First-principles data

H/Si(100)-(2×1) (1 H per dimer atom) vs a-SiO2 (OH density 4.1 nm⁻²), initial uptake of SnCl4 with no inhibitor, precursor at 10 Pa
functional: transition-state theory on optB88-vdW//r2SCAN+rVV10 (no better than guessing on published processes)
remark: r2SCAN+rVV10 missed its lab check on sticking probabilities; first steps on ideal surfaces, not a film's selectivity; one patch of a glass that a learned potential made; the limits are for a further step that takes 1 s or no time; the slab has a lower form; this approach missed its lab check on selectivity; uptake on H-terminated Si is rough; uptake on SiO2 may be too low
lower bound for the base-10 logarithm of the ratio of uptake rates on H-passivated Si versus SiO2 at 250 °C: -5.3